Simulation summary

amorphous Si3N4 film surface with NH2 and NH site densities of 4.3 and 4.3 nm⁻², respectively, reaction N-H* + Hf(NMe2)4 → N-Hf(NMe2)3* + HNMe2 (Hf(NMe2)4 = tetrakis(dimethylamido)hafnium) at a full inhibitor layer of benzotriazole (bound by benzotriazole + NH2* → C6H4N3* + NH3; 3.4 per nm²), less one molecule per cell,, surface cell area 1.16 nm², p = 10 Pa by transition-state theory on optB88-vdW//r²SCAN+rVV10 (remark: not checked against measurements; its edge-sharing tetrahedra may be unusually reactive; one patch of a glass that a learned potential made; the slab has a lower form; with estimated vibrations) -> Arrhenius activation energy at 250 °C, relative to the adsorbed state 1.67 eV, log10 of the rate constant from the adsorbed state in s⁻¹ at 250 °C -7.6, log10(k_rev/s⁻¹) at 250 °C 11.6, log10 of the reaction probability at 250 °C -14.6
clean Mo(110) surface, reaction Hacac → C5H7O2* + H* (by C-H scission; Hacac = acetylacetone (enol)), surface cell area 1.12 nm², p = 10 Pa by transition-state theory on r²SCAN+rVV10 (remark: this method missed its lab check on sticking probabilities) -> Arrhenius activation energy at 250 °C, relative to the adsorbed state 0.12 eV, log₁₀ of the Arrhenius prefactor for the surface reaction starting from the adsorbed state, in s⁻¹, at 250 °C 13.2, log10 of the rate constant from the adsorbed state in s⁻¹ at 250 °C 12.0, log10(k_rev/s⁻¹) at 250 °C 5.3, log10 of the reaction probability at 250 °C 0.0
amorphous SiO2 with 4.1 OH/nm², reaction O-H* + InMe3 → O-InMe2* + CH4 (InMe3 = trimethylindium), surface cell area 1.45 nm², p = 10 Pa by transition-state theory on ωB97M-V//r²SCAN+rVV10 (remark: r2SCAN+rVV10 missed its lab check on sticking probabilities; one patch of a glass that a learned potential made; the slab has a lower form) -> Arrhenius activation energy at 250 °C, relative to the adsorbed state 0.32 eV, log10 of the rate constant from the adsorbed state in s⁻¹ at 250 °C 9.6, log10(k_rev/s⁻¹) at 250 °C -3.8, log10 of the reaction probability at 250 °C -1.3
bare Ru(0001), reaction SiH2(NEt2)2 → SiH(NEt2)2* + H* (SiH2(NEt2)2 = bis(diethylamino)silane) at a full inhibitor layer of (dimethylamino)trimethylsilane (bound by SiMe3(NMe2) → SiC5H14N* + ½ H2; 1.9 per nm²), 1.57 nm² cell, gas at 10 Pa by transition-state theory on optB88-vdW//r²SCAN+rVV10 (remark: not checked against measurements; from a constrained structure, not a true saddle; the inhibitors move aside, over an unknown barrier; the rate leaves out the wait in a deeper state, so may be far too fast; the top may be a constrained point on the way into the layer; with estimated vibrations) -> Arrhenius activation energy at 250 °C, relative to the adsorbed state 0.44 eV, log10 of the rate constant from the adsorbed state in s⁻¹ at 250 °C 7.8, log10(k_rev/s⁻¹) at 250 °C 1.0, log10 of the reaction probability at 250 °C -5.5
hydroxylated ZrO2(-111) in the monoclinic phase, with 4.5 bridging OH/nm², reaction O-H* + Ru(tmm)(CO)3 → O-Ru(CO)3(tmm·H)* (Ru(tmm)(CO)3 = tricarbonyl(trimethylenemethane)ruthenium) at a full inhibitor layer of bis(dimethylamino)dimethylsilane (bound by SiMe2(NMe2)2 + H* → SiC4H12N* + C2H7N; 2.3 per nm²), surface cell area 1.33 nm², p = 10 Pa by transition-state theory on rev-vdW-DF2//r²SCAN+rVV10 (remark: not checked against measurements; from a constrained structure, not a true saddle; other bonds change too; the reference layer relaxed to a lower form; with estimated vibrations) -> Arrhenius activation energy at 250 °C, relative to the adsorbed state 4.58 eV, log10 of the rate constant from the adsorbed state in s⁻¹ at 250 °C -30.9, log10 of the reaction probability at 250 °C -46.4
clean Ir(111) surface, reaction aniline → NHPh* + H* (by N-H scission), surface cell area 1.02 nm², p = 10 Pa by transition-state theory on rev-vdW-DF2//r²SCAN+rVV10 (remark: this method missed its lab check on sticking probabilities) -> Arrhenius activation energy at 250 °C, relative to the adsorbed state 0.79 eV, log10 of the rate constant from the adsorbed state in s⁻¹ at 250 °C 5.6, log10(k_rev/s⁻¹) at 250 °C 9.6, log10 of the reaction probability at 250 °C 0.0
amorphous-like RuO2 layer on Ru(0001) with 3.8 surface OH per nm² (modelling Ru's native oxide), reaction O-H* + Ru(tmm)(CO)3 → O-Ru(CO)3(tmm·H)* (Ru(tmm)(CO)3 = tricarbonyl(trimethylenemethane)ruthenium), surface cell area 1.57 nm², p = 10 Pa by transition-state theory on optB88-vdW//r²SCAN+rVV10 (remark: r2SCAN+rVV10 missed its lab check on sticking probabilities; a lower path may exist; includes a change of the surface's moments; its electronic state is in doubt; one patch of a glass that a learned potential made; the adsorbed molecule has a nearly broken bond) -> Arrhenius activation energy at 250 °C, relative to the adsorbed state 0.57 eV, log10 of the rate constant from the adsorbed state in s⁻¹ at 250 °C 9.0, log10 of the site-normalised forward rate (s⁻¹) at 250 °C, reverse step neglected 0.3
pristine TiN(100), reaction [C4H9O3P]H* + RuCp2 → [C4H9O3P]Ru(C5H5)* + CpH (RuCp2 = bis(cyclopentadienyl)ruthenium) at a full inhibitor layer of butylphosphonic acid (bound by BuPO3H2 → PC4H10O3* + ½ H2; 5.6 per nm²), surface cell area 1.78 nm², p = 10 Pa by transition-state theory on optB88-vdW//r²SCAN+rVV10 (remark: not checked against measurements; from a constrained structure, not a true saddle; its electronic state is in doubt; with estimated vibrations) -> Arrhenius activation energy at 250 °C, relative to the adsorbed state 8.95 eV, log10 of the rate constant from the adsorbed state in s⁻¹ at 250 °C -73.5
bare W(110), reaction Hf(NEtMe)4 → C12H31HfN4* + H* (by C-H scission; Hf(NEtMe)4 = tetrakis(ethylmethylamido)hafnium) at a full inhibitor layer of acetic acid (bound by AcOH → C2H3O2* + ½ H2; 7.4 per nm²), less one molecule per cell,, 1.48 nm² cell, gas at 10 Pa by transition-state theory on rev-vdW-DF2//r²SCAN+rVV10 (remark: not checked against measurements; an unconfirmed saddle; with estimated vibrations) -> Arrhenius activation energy at 250 °C, relative to the adsorbed state 1.86 eV, log10 of the rate constant from the adsorbed state in s⁻¹ at 250 °C -8.5, log10(k_rev/s⁻¹) at 250 °C 9.2, log10 of the reaction probability at 250 °C -25.4
4H-SiC(0001), with one H on each top Si atom, reaction Si-H* + aniline → Si-NHPh* + H2, 0.98 nm² cell, gas at 10 Pa by transition-state theory on ωB97M-V//r²SCAN+rVV10 (remark: r2SCAN+rVV10 missed its lab check on sticking probabilities; on the hexagonally stacked one of this polytype's two terraces) -> Arrhenius activation energy at 250 °C, relative to the adsorbed state 2.08 eV, log10 of the rate constant from the adsorbed state in s⁻¹ at 250 °C -8.7, log10(k_rev/s⁻¹) at 250 °C -11.1, log10 of the reaction probability at 250 °C -20.7
amorphous Al2O3 with 7.2 OH/nm², reaction [CH3S]* + Mo(CO)6 → [CH3S]Mo(CO)5* + CO at a full inhibitor layer of methanethiol (bound by MeSH + OH* → CH3S* + H2O; 4.5 per nm²), less one molecule per cell,, surface cell area 1.11 nm², p = 10 Pa by transition-state theory on optB88-vdW//r²SCAN+rVV10 (remark: not checked against measurements; an unconfirmed saddle; one patch of a glass that a learned potential made; the slab has a lower form; with estimated vibrations) -> Arrhenius activation energy at 250 °C, relative to the adsorbed state 1.04 eV, log10 of the rate constant from the adsorbed state in s⁻¹ at 250 °C 2.2, log10(k_rev/s⁻¹) at 250 °C 6.9, log10 of the reaction probability at 250 °C -7.2
2×1 reconstruction of Si(100) with one OH and one H coadsorbed on each dimer and OH at the same end of every dimer in a row, reaction O-H* + HfCl4 → O-HfCl3* + HCl, surface cell area 1.18 nm², p = 10 Pa by transition-state theory on rev-vdW-DF2//r²SCAN+rVV10 (remark: this method missed its lab check on sticking probabilities) -> Arrhenius activation energy at 250 °C, relative to the adsorbed state 0.50 eV, log10 of the rate constant from the adsorbed state in s⁻¹ at 250 °C 7.7, log10(k_rev/s⁻¹) at 250 °C 11.4, log10 of the reaction probability at 250 °C -0.9